DFT results

HSE06 ΔSCF on r2SCAN geometries gives an In atom (neighbours O at 2.11, 2.18, 2.18, 2.27 and 2.38 Å; H at 1.76 Å; nearest metal Zn at 2.98 Å; 1.76 Å from the defect) at interstitial H (charge -1; as H on metal; nearest metals In at 1.8 Å, Ga at 2.0 Å, Ga at 2.6 Å, Zn at 2.8 Å and In at 3.4 Å) in amorphous In-Ga-Zn oxide (In:Ga:Zn = 5:1:3) (remark: not checked against measurements; a learned potential made the glass; usually not the lowest form at this charge; without the cell's charged background, about 0.2 eV higher per unit of positive charge) a core-level In 3d binding-energy shift (relative to its element's mean in the defect-free film) of -0.36 eV.

HSE06 ΔSCF on r2SCAN geometries predicts that an In atom (neighbours O at 2.01, 2.10, 2.11 and 2.20 Å; H at 1.99 Å; nearest metal In at 3.06 Å; 1.99 Å from the defect) at an O vacancy holding two H (charge +2; as one H on metal and a hydroxyl; the missing O was bonded to 4 In; nearest metals In at 2.1 Å, In at 2.2 Å, In at 2.3 Å, In at 2.3 Å and In at 3.4 Å) in amorphous multicomponent oxide with In, Ga and Zn cations in a mole ratio of 10:1:1 (remark: not checked against measurements; a learned potential made the glass; without the cell's charged background, about 0.2 eV higher per unit of positive charge) has a core-level In 3d binding-energy shift (relative to its element's mean in the defect-free film) of 0.25 eV.

r2SCAN ΔSCF gives an In atom (neighbours O at 2.11, 2.14, 2.17, 2.17 and 2.30 Å; nearest metal Zn at 3.00 Å; 2.15 Å from the defect) at an O vacancy (charge +2; the missing O was bonded to 4 In; nearest metals In at 2.1 Å, In at 2.2 Å, In at 2.4 Å, In at 2.8 Å and In at 3.6 Å) in amorphous oxide of In and Zn in the atomic ratio 5:1 (remark: not checked against measurements; a learned potential made the glass; without the cell's charged background, about 0.2 eV higher per unit of positive charge) a core-level In 3d binding-energy shift (relative to its element's mean in the defect-free film) of 0.52 eV.

HSE06 ΔSCF on r2SCAN geometries gives an In atom (with a share of the trapped electrons; neighbours O at 2.11, 2.13, 2.31 and 2.50 Å; nearest metal In at 2.92 Å; 2.64 Å from the defect) at interstitial H (charge -1; as a hydroxyl; nearest metals In at 2.5 Å, In at 2.6 Å, In at 2.6 Å, Ga at 2.9 Å and In at 3.0 Å) in amorphous In-Ga-Zn oxide (In:Ga:Zn = 1:2:1) (remark: not checked against measurements; a learned potential made the glass; it may ionize in a larger cell; metals trap two of the electrons, and in HSE06 such forms are almost never as stable as charge +1; includes a lasting rearrangement of the glass; without the cell's charged background, about 0.2 eV higher per unit of positive charge) a core-level In 3d binding-energy shift (relative to its element's mean in the defect-free film) of -0.57 eV.

HSE06 ΔSCF predicts that an In atom (bonded to 4 O at 1.95 to 2.20 Å; 3.1 Å from the defect's centre; 0.7 Å into the amorphous SiO2 from the interface) at an O vacancy with added H (charge +3; 1.2 Å into the amorphous InGaZnO4 from the interface) in a stack of SiO2 on InGaZnO4 (both amorphous) (remark: atoms' shifts narrowly missed their lab check; one small model of the interface; includes a wider rearrangement of the stack; atoms move off their sites; the passivant doesn't stay bonded at the defect) has a core-level In 3d binding-energy shift (relative to the same atom without the defect) of 1.60 eV.

HSE06 ΔSCF on r2SCAN geometries predicts that an In atom (neighbours O at 2.06, 2.14, 2.19, 2.28, 2.30 and 2.42 Å; nearest metal Zn at 3.03 Å) in amorphous multicomponent oxide with In, Ga and Zn cations in a mole ratio of 2:1:1 (defect-free, quenched sample 4) (remark: not checked against measurements; a learned potential made the glass) has a core-level In 3d binding-energy shift (relative to its element's mean in the defect-free film) of 0.18 eV.

r2SCAN ΔSCF gives an In atom (with a share of the trapped electrons; neighbours O at 2.21, 2.22, 2.25 and 2.36 Å; nearest metal Zn at 2.72 Å; 1.84 Å from the defect) at an O vacancy holding one H (charge -1; as H on metal; the missing O was bonded to 3 In and 1 Zn; nearest metals Zn at 1.8 Å, In at 1.8 Å, In at 2.2 Å, Zn at 2.9 Å and In at 3.2 Å) in amorphous oxide of In and Zn in the atomic ratio 2:1 (remark: not checked against measurements; a learned potential made the glass; it may ionize in a larger cell; metals trap two of the electrons, and in HSE06 such forms are almost never as stable as charge +1; without the cell's charged background, about 0.2 eV higher per unit of positive charge) a core-level In 3d binding-energy shift (relative to its element's mean in the defect-free film) of -0.20 eV.

HSE06 ΔSCF on r2SCAN geometries predicts that an In atom (neighbours O at 2.11, 2.12, 2.18 and 2.47 Å; H at 1.76 Å; nearest metal Zn at 3.30 Å; 1.76 Å from the defect) at an O vacancy holding two H (charge 0; as two H on metals; the missing O was bonded to 1 In, 1 Ga and 2 Zn; nearest metals Ga at 1.9 Å, Zn at 2.2 Å, In at 2.4 Å, Zn at 2.5 Å and Ga at 3.5 Å) in amorphous InGaZnO4 (cooled at 3 K/ps) (remark: not checked against measurements; a learned potential made the glass) has a core-level In 3d binding-energy shift (relative to its element's mean in the defect-free film) of -0.05 eV.

r2SCAN ΔSCF gives an In atom (neighbours O at 2.11, 2.14, 2.15, 2.19 and 2.23 Å; nearest metal Zn at 3.05 Å; 1.65 Å from the defect) at an O vacancy (charge +2; the missing O was bonded to 2 In and 2 Zn; nearest metals In at 1.6 Å, Zn at 2.8 Å, In at 2.8 Å, Zn at 3.2 Å and Zn at 3.2 Å) in amorphous oxide of In and Zn in the atomic ratio 1:3 (remark: not checked against measurements; a learned potential made the glass; includes a lasting rearrangement of the glass; without the cell's charged background, about 0.2 eV higher per unit of positive charge) a core-level In 3d binding-energy shift (relative to its element's mean in the defect-free film) of 0.57 eV.

HSE06 ΔSCF on r2SCAN geometries predicts that an In atom (with a share of the trapped electrons; neighbours O at 2.08, 2.15, 2.26 and 2.31 Å; nearest metal In at 2.87 Å; 2.76 Å from the defect) at interstitial H (charge -1; as a hydroxyl; nearest metals Zn at 2.5 Å, Zn at 2.6 Å, Zn at 2.7 Å, In at 2.8 Å and Zn at 3.0 Å) in amorphous In-Zn oxide (In:Zn = 1:1) (remark: not checked against measurements; a learned potential made the glass; it may ionize in a larger cell; metals trap two of the electrons, and in HSE06 such forms are almost never as stable as charge +1; includes a lasting rearrangement of the glass; without the cell's charged background, about 0.2 eV higher per unit of positive charge) has a core-level In 3d binding-energy shift (relative to its element's mean in the defect-free film) of -1.05 eV.

HSE06 ΔSCF on r2SCAN geometries predicts that an In atom (with a share of the trapped electrons; neighbours O at 2.12, 2.12, 2.14 and 2.20 Å; nearest metal In at 3.04 Å; 2.75 Å from the defect) at interstitial H (charge -1; as a hydroxyl; nearest metals In at 2.6 Å, In at 2.7 Å, In at 2.8 Å, In at 2.9 Å and In at 2.9 Å) in amorphous In2O3 (remark: not checked against measurements; a learned potential made the glass; it may ionize in a larger cell; metals trap two of the electrons, and in HSE06 such forms are almost never as stable as charge +1; includes a lasting rearrangement of the glass; without the cell's charged background, about 0.2 eV higher per unit of positive charge) has a core-level In 3d binding-energy shift (relative to its element's mean in the defect-free film) of -0.43 eV.

HSE06 ΔSCF on r2SCAN geometries predicts that an In atom (with a share of the trapped electrons; neighbours O at 2.13, 2.31, 2.35 and 2.35 Å; nearest metal Zn at 2.99 Å; 1.78 Å from the defect) at an O vacancy (charge 0; the missing O was bonded to 3 In and 1 Zn; nearest metals In at 1.8 Å, Zn at 1.8 Å, In at 2.5 Å, In at 3.1 Å and Zn at 3.6 Å) in amorphous multicomponent oxide with In, Ga and Zn cations in a mole ratio of 4:2:3 (remark: not checked against measurements; a learned potential made the glass) has a core-level In 3d binding-energy shift (relative to its element's mean in the defect-free film) of -0.28 eV.

r2SCAN ΔSCF gives an In atom (with a share of the trapped electrons; neighbours O at 2.15, 2.22 and 2.49 Å; nearest metal Zn at 2.96 Å; 3.93 Å from the defect) at interstitial H (charge -1; as a hydroxyl; nearest metals Zn at 2.4 Å, Zn at 2.4 Å, Zn at 2.6 Å, In at 2.6 Å and In at 2.7 Å) in amorphous multicomponent oxide with In, Ga and Zn cations in a mole ratio of 3:1:2 (remark: not checked against measurements; a learned potential made the glass; it may ionize in a larger cell; metals trap two of the electrons, and in HSE06 such forms are almost never as stable as charge +1; without the cell's charged background, about 0.2 eV higher per unit of positive charge) a core-level In 3d binding-energy shift (relative to its element's mean in the defect-free film) of -0.84 eV.

LAK ΔSCF on r2SCAN geometries predicts that an In atom (neighbours O at 2.00, 2.05 and 2.14 Å; H at 1.71 Å; nearest metal In at 3.19 Å; 1.71 Å from the defect) at interstitial H (charge -1; as H on metal; nearest metals In at 1.7 Å, In at 2.0 Å, Ga at 3.2 Å, Ga at 3.5 Å and In at 3.5 Å) in amorphous In-Ga oxide (In:Ga = 1:1) (remark: not checked against measurements; a learned potential made the glass; usually not the lowest form at this charge; includes a lasting rearrangement of the glass; without the cell's charged background, about 0.2 eV higher per unit of positive charge) has a core-level In 3d binding-energy shift (relative to its element's mean in the defect-free film) of -0.07 eV.

r2SCAN ΔSCF gives an In atom (neighbours O at 2.11, 2.14, 2.18, 2.22, 2.23 and 2.30 Å; nearest metal Zn at 3.13 Å; 2.89 Å from the defect) at interstitial H (charge +1; as a hydroxyl; nearest metals Ga at 2.3 Å, Zn at 2.5 Å, In at 2.6 Å, In at 2.9 Å and Ga at 2.9 Å) in amorphous multicomponent oxide with In, Ga and Zn cations in a mole ratio of 1:3:6 (remark: not checked against measurements; a learned potential made the glass; without the cell's charged background, about 0.2 eV higher per unit of positive charge) a core-level In 3d binding-energy shift (relative to its element's mean in the defect-free film) of 0.15 eV.

LAK ΔSCF on r2SCAN geometries gives a random atom in amorphous multicomponent oxide with In, Ga and Zn cations in a mole ratio of 5:1:6 (defect-free) (remark: not checked against measurements; a learned potential made the glass) a core-level In 3d binding-energy shift (relative to its element's mean in the defect-free film, mean over 8 sites) of -0.04 eV, a core-level In 3d binding-energy shift (relative to its element's mean in the defect-free film, lowest of 8 sites) of -0.42 eV, a core-level In 3d binding-energy shift (relative to its element's mean in the defect-free film, highest of 8 sites) of 0.16 eV, a scatter (1σ) of the core-level In 3d binding-energy shift (over 8 sites) of 0.20 eV, a core-level In 3d binding-energy shift (relative to its element's mean in the defect-free film, mean over the 4 sites where it's bonded to 5 O) of -0.03 eV and a core-level In 3d binding-energy shift (relative to its element's mean in the defect-free film, mean over the 4 sites where it's bonded to 6 O) of -0.05 eV.